Simulation summary

Task: estimate the r2SCAN+U result for MnMg$_{2}$AsO$_{6}$ (P1, No. 1).
Answer: magnetic moment 0.00 μB/atom

Task: estimate the r²SCAN result for GaZr$_{3}$C (Cmcm, No. 63).
Answer: magnetic moment 0.00 μB/atom

Q: What does r²SCAN give for VScO (P4/nmm, No. 129)?
A: The magnetic moment is 0.00 μB/atom.

Q: What does HSE06+D3 give for Au$_{2}$BeSiTe$_{4}$ (I$\bar{4}$, No. 82)?
A: The magnetic moment is 0.00 μB/atom.

Task: estimate the r²SCAN result for TaCu$_{2}$KS$_{4}$ (Ama2, No. 40).
Answer: magnetic moment 0.00 μB/atom

Q: What does HSE give for AlGaZnS$_{4}$ (I$\bar{4}$, No. 82)?
A: The magnetic moment is 0.00 μB/atom.

Q: What does r²SCAN give for AlIn$_{2}$Sb$_{3}$ (I$\bar{4}$m2, No. 119)?
A: The magnetic moment is 0.00 μB/atom.

Task: estimate the r2SCAN+rVV10 result for AuSb (Fm$\bar{3}$m, No. 225).
Answer: magnetic moment 0.00 μB/atom

Q: What does r²SCAN give for La$_{3}$SrTe$_{4}$ (Cmmm, No. 65)?
A: The magnetic moment is 0.00 μB/atom.

Q: What does r²SCAN give for Ru2Ge3 (Pbcn)?
A: The magnetic moment is 0.00 μB/atom.

Task: estimate the r²SCAN result for spinel Co$_{2}$ZnO$_{4}$.
Answer: magnetic moment 0.00 μB/atom

Task: estimate the r²SCAN result for ZnSc$_{3}$C (Imma, No. 74).
Answer: magnetic moment 0.00 μB/atom

Q: What does HSEsol give for SnCu$_{2}$SeS$_{2}$ (Cc, No. 9)?
A: The magnetic moment is 0.00 μB/atom.

Q: What does HSE06+D3 give for BiYBa$_{2}$O$_{6}$ (Fm$\bar{3}$m, No. 225)?
A: The magnetic moment is 0.00 μB/atom.

Task: estimate the r2SCAN+rVV10 result for vacancy-ordered double perovskite WCs$_{2}$Cl$_{6}$ (remark: the magnetic order is undecided).
Answer: magnetic moment 0.00 μB/atom

Task: estimate the r2SCAN+rVV10 result for Li4Ag4Sn (I4/mmm).
Answer: magnetic moment 0.00 μB/atom

Q: What does HSE06+D3 give for (CH$_{3}$NH$_{3}$)$_{2}$CdBr$_{4}$ (Cmce, No. 64)?
A: The magnetic moment is 0.00 μB/atom.

Task: estimate the r²SCAN result for LiSrGa4 (P-6m2).
Answer: magnetic moment 0.00 μB/atom

Task: estimate the r2SCAN+rVV10 result for AsSe$_{2}$ (P$\bar{3}$m1, No. 164).
Answer: magnetic moment 0.00 μB/atom

Q: What does r2SCAN+rVV10 give for ZrGeSb (P4/nmm)?
A: The magnetic moment is 0.00 μB/atom.

Task: estimate the r²SCAN result for Ta$_{2}$NiZn$_{2}$O$_{8}$ (C2/c, No. 15) (remark: the magnetic order is undecided).
Answer: magnetic moment 0.15 μB/atom

Task: estimate the r²SCAN result for BiPtSb (P2$_{1}$3, No. 198).
Answer: magnetic moment 0.00 μB/atom

Q: What does r²SCAN give for ZnSc6S4 (Cmcm)?
A: The magnetic moment is 0.00 μB/atom.

Task: estimate the r²SCAN result for TiBa$_{2}$OF$_{6}$ (Cc, No. 9).
Answer: magnetic moment 0.00 μB/atom

Q: What does r2SCAN+D4 give for TiTeSe (C2/m)?
A: The magnetic moment is 0.00 μB/atom.

Task: estimate the r²SCAN result for SnMn$_{7}$N$_{2}$ (P4/mmm, No. 123).
Answer: magnetic moment 0.26 μB/atom

Q: What does r2SCAN+U give for V$_{2}$Cu$_{2}$CaO$_{8}$ (P$\bar{1}$, No. 2) (remark: the magnetic order is undecided)?
A: The magnetic moment is 0.00 μB/atom.

Q: What does r²SCAN give for AlPt$_{2}$Ba (Pnma, No. 62)?
A: The magnetic moment is 0.00 μB/atom.

Task: estimate the r2SCAN+U result for K$_{2}$CuC$_{2}$O$_{6}$ (Fdd2, No. 43).
Answer: magnetic moment 0.09 μB/atom

Task: estimate the r2SCANh result for Sn$_{2}$AgNa$_{3}$O$_{6}$ (C2/m, No. 12).
Answer: magnetic moment 0.00 μB/atom

Q: What does r²SCAN give for GaCr4S8 (F-43m)?
A: The magnetic moment is 0.85 μB/atom.

Q: What does vdW-DF3-opt2 give for OsBaB (Pmmn, No. 59)?
A: The magnetic moment is 0.00 μB/atom.